Calculated properties

optB88-vdW gives SnAs4Se7 (P-3m1) a calculated band gap E_g of 0.22 eV.
HSE06 predicts that Cs2CeI6 (P-3m1) has a calculated band gap E_g of 1.94 eV.
HISS predicts that Sr3Al2In4 (C2/m, No. 12) has a calculated band gap E_g of 0.00 eV.
LAK gives Ge2Si3 (Imma) (+2% biaxial strain in the (010) plane) a calculated band gap E_g of 0.90 eV.
When unstrained CdO (phase not stated) is measured, the band gap is 0.84 eV (low-temperature data where available). AM05 gives wurtzite cadmium monoxide (-1% strain applied along the [11-20] axis) a calculated band gap E_g of 0.00 eV.
HSE06 gives Cu2B2S3Se (Pc, No. 7) (+3% [100] uniaxial strain, lateral dimensions fixed) a calculated band gap E_g of 2.66 eV.
AM05 predicts that CdHg3Zn4Se8 (P3m1, No. 156) has a calculated band gap E_g of 0.00 eV.
WC predicts that Al5N2Sb3 (Cm, No. 8) (fixed Ga5N2Sb3 cell) has a calculated band gap E_g of 0.00 eV.
HSE06+D3 predicts that C5H3I2N (Fmm2, No. 42) (-0.75% strain applied along the [100] axis) has a calculated band gap E_g of 4.14 eV.
HSE06 predicts that K2SrCd2Te4 (C2/m, No. 12) (biaxially strained by -1.6% in the (010) plane) has a calculated band gap E_g of 2.00 eV.
MGGAC gives La2AsPO8 (I-4, No. 82) (+2% strain applied along the [100] axis) a calculated band gap E_g of 5.32 eV.
r2SCANh gives Ba2HfSe4 (P21/m, No. 11) (applied [100]–[010] shear of +1.12%) a calculated band gap E_g of 3.10 eV.